Calculated properties

[r2SCAN+rVV10 with HSE06 band edges] CaCd2P2 (0001) [P-3m1]/WSe2 (0001) [P63/mmc] heterostructure: VBM of CaCd2P2 relative to WSe2 = 0.780 eV, CBM of CaCd2P2 relative to WSe2 = 0.983 eV
[r2SCAN+rVV10] Im-3m Ta(110) on Im-3m Fe(110), fit 3: work of separation W_sep = 5.07 J/m², shortest film–substrate distance = 2.44 angstrom, contact potential difference Φ(Ta) − Φ(Fe) = -0.0577 eV
[r2SCAN+rVV10] TiW (111) [Fd-3m] [bcc (111)]/In6S7 (001) [P21/m] interface (remark: this method failed a lab check: work of separation): work of separation W_sep = 3.28 J/m²
[r2SCAN+rVV10] CsCuO (010) [Cmcm]/BaMg2As2 (0001) [P-3m1] interface, fit 2: work of separation W_sep = 0.684 J/m², shortest film–substrate distance = 1.99 angstrom, interfacial dipole energy = -3.06 eV
[r2SCAN+rVV10 with HSE06 band edges] InGaSb2 (100) [P-4m2] [zincblende (110)]/MgO (100) [Fm-3m] heterostructure, fit 2: VBM of InGaSb2 relative to MgO = 2.25 eV, CBM of InGaSb2 relative to MgO = -4.33 eV
[r2SCAN+rVV10 with HSE06 band edges] KF (100) [Fm-3m]/Na3PaF8 (001) [I4/mmm] heterostructure: VBM of KF relative to Na3PaF8 = 0.669 eV, CBM of KF relative to Na3PaF8 = 2.76 eV
[r2SCAN+rVV10 with HSE06 band edges] Rh2O3 (100) [Pbcn]/ScAl3N4 (010) [Cm] [wurtzite (11-20)] heterostructure: VBM of Rh2O3 relative to ScAl3N4 = 0.731 eV, CBM of Rh2O3 relative to ScAl3N4 = -1.75 eV
[r2SCAN+rVV10] TiAl3 (112) [I4/mmm]/K2Se (110) [Fm-3m] interface: shortest film–substrate distance = 2.66 angstrom, interfacial dipole energy = 2.32 eV